Computed values

When the (O_i + V_Si) complex in 4H-carborundum (4H polytype, charge +1, spin 1/2, on the hexagonal site of Si, about Cs symmetry, nucleus: C with 3 Si at 1.84 Å, with the most spin) is calculated with PBEsol on HSE06 geometries (remark: a lower, rearranged state exists), the ¹³C Fermi contact term a is 69.8 MHz, the dipolar ¹³C hyperfine coupling constant T (A∥ = a_iso + 2T) is 53.3 MHz and the net unpaired spin inside the atomic Voronoi polyhedron is 0.601 electrons.

When Cu_C in carbon [No. 227] (charge -2, spin 1/2, about Cs symmetry, nucleus: C with 4 C at 1.53 to 1.55 Å, 3.97 Å from the atom with the most spin) is calculated with r2SCAN on HSE06 geometries (remark: in a test radical the isotropic part was over 25% off the all-electron value), the ¹³C Fermi contact term a is 24.2 MHz and the dipolar ¹³C hyperfine coupling constant T (A∥ = a_iso + 2T) is 2.81 MHz.

When the (V_Al + C_Al) complex in corundum (aluminum(III) oxide) (charge +3, spin 5/2, about C1 symmetry, nucleus: C with 3 O at 1.28 to 1.29 Å, part of the defect, 6.48 Å from the atom with the most spin) is calculated with PBEsol on HSE06 geometries, the ¹³C Fermi contact term a is -0.06 MHz, the dipolar ¹³C hyperfine coupling constant T (A∥ = a_iso + 2T) is 0.16 MHz and the net unpaired spin inside the atomic Voronoi polyhedron is 0.000 electrons.

We ran DD-PBE0 on HSE06 geometries on Pt on Si's site next to interstitial C in diamond cubic Si [Fd-3m] (charge -1, spin 1/2, about Cs symmetry, nucleus: C with 3 Si at 1.81 to 1.87 Å, part of the defect and with the most spin) and found that its ¹³C Fermi contact term a is 45.7 MHz, its dipolar ¹³C hyperfine coupling constant T (A∥ = a_iso + 2T) is 46.1 MHz and its net unpaired spin inside the atomic Voronoi polyhedron is 0.529 electrons.

When the (Cu_i + C_Si) complex in α-quartz silicon(IV) oxide [No. 154] (charge 0, spin 1/2, about C2 symmetry, nucleus: C with 2 O at 1.28 Å and 1 Cu at 1.91 Å, part of the defect, 1.91 Å from the atom with the most spin) is calculated with HSE, the ¹³C Fermi contact term a is 341 MHz, the dipolar ¹³C hyperfine coupling constant T (A∥ = a_iso + 2T) is 15.2 MHz, the net unpaired spin inside the atomic Voronoi polyhedron is 0.163 electrons, the s-projected spin magnetization within the atom's PAW sphere is 0.045 electrons and the l = 1 component of the spin population in the atom's PAW sphere is 0.079 electrons.

When the (P_Si + C_N) complex in beta-trisilicon tetranitride (charge -1, spin 1/2, on the N site with 3 Si at a mean 1.74 Å, about Cs symmetry, nucleus: C with 1 P at 1.71 Å and 2 Si at 1.78 Å, part of the defect, 1.71 Å from the atom with the most spin) is calculated with HSE (remark: this charge is never the stable one), the ¹³C Fermi contact term a is -5.67 MHz, the dipolar ¹³C hyperfine coupling constant T (A∥ = a_iso + 2T) is 1.92 MHz, the net unpaired spin inside the atomic Voronoi polyhedron is 0.019 electrons, the s-projected spin magnetization within the atom's PAW sphere is -0.001 electrons and the l = 1 component of the spin population in the atom's PAW sphere is 0.006 electrons.

We ran DD-PBE0 on HSE06 geometries on the (C_O + C_O) complex in beta-gallium sesquioxide [No. 12] (charge -1, spin 1/2, on the O site with 3 Ga at a mean 1.87 Å and the O site with 3 Ga at a mean 1.87 Å, about C2h symmetry, nucleus: C with 1 C at 1.47 Å and 3 Ga at 1.99 Å, part of the defect and with the most spin, mean of 2 alike) and found that its ¹³C Fermi contact term a is 13.4 MHz, its dipolar ¹³C hyperfine coupling constant T (A∥ = a_iso + 2T) is 28.0 MHz and its net unpaired spin inside the atomic Voronoi polyhedron is 0.285 electrons.